ordered Sn0.5Ge0.5Se2 (P-42c, no. 112) was studied in PET-OMat-S (machine-learned potential), where its volume equals 30.8 Å^3/atom.